r²SCAN predicts that AlCr3B4 (space group Pmmm) (+3% uniaxial strain along [010], other dimensions held) has a calculated band gap of 0.00 eV.
GW (G₀W₀@PBE) predicts that 2H-zinc(II) sulfide has a calculated band gap of 3.44 eV. In experiments on it, the band gap is 3.91 eV (2H, 2 K, gap at Gamma).
r2SCAN+rVV10 gives ordered Hf0.5Zr0.5S2 (space group P2/m) (-1% biaxial strain in the (100) plane) a calculated band gap of 0.96 eV.
RPBE predicts that hafnium germanate (space group I41/a) (-1.5% uniaxial strain along [100], other dimensions held) has a calculated band gap of 4.19 eV.
PBEsol gives strontium hafnium selenide (space group Pm-3m) a calculated band gap of 0.16 eV.
PBEsol gives ordered ZnSe0.5Te0.5 (space group Pm) (-1.5% biaxial strain in the (001) plane) a calculated band gap of 0.97 eV. In the lab, unstrained ZnSe0.5Te0.5 (alloy, F-43m) shows a band gap of 2.12 eV.
PBEsol gives CrMo2VN4 (space group P-6m2) (on the lattice of TaMo2CrN4) (remark: doubtful) a calculated band gap of 0.00 eV.
HSE06 predicts that WS3 (space group P4/nmm) (remark: doubtful: the step to a band edge, which was taken from another method's bands, may not hold here) has a calculated band gap of 0.00 eV.